DFT (LDA) run on cubic spinel Ga2O4Zn, +3.6% uniaxial strain along [111] finished: calculated bandgap = 2.33 eV
DFT-PBEsol run on Al3SbAs2 (Imm2) finished: calculated min. direct gap = 1.000 eV
PET-OMat-S (machine-learned potential) run on Mn3Ru3AsP2 (P-6) finished: G_VRH = 76.02 GPa, VRH Young's modulus = 198.8 GPa, C11 = 284.2 GPa, C12 = 124.9 GPa, C13 = 124.6 GPa, C33 = 238.2 GPa
DFT-PBE run on Co3Pt2Re3 (Amm2, no. 38) finished: density of electronic states g(E) within roughly 0.2 eV on either side of the Fermi level = 0.847 states/eV per atom, spin polarization around the Fermi energy = -10.07 %, largest on-site spin moment = 1.423 Bohr magnetons
DFT-PBEsol run on MnPd2 (Pnma, no. 62), +1.5% uniaxial strain along [001] finished: magnetization M = 0.00 Bohr magnetons per atom
MACE-MPA-0 (machine-learned potential) run on CuGaTe2 (C2/m, no. 12) finished: formation energy from the elements = -0.13 eV atom⁻¹ [experimental value: CuGaTe2 (I-42d): formation enthalpy = -168.2 kJ/mol]
DFT (LDA) run on Mg2GeSiN4 (Pc) finished: mean atomic volume = 11.0 A^3/atom
DFT-PBEsol run on Al2N5Sc3 (R-3m, no. 166) finished: volumetric mass density = 4.278 g cm⁻³, average nearest-neighbor distance = 2.146 Å, lattice parameter a = 3.053 Å, lattice constant c = 37.34 Å, mean Al-site bond distance (CN = 6) = 2.100 Å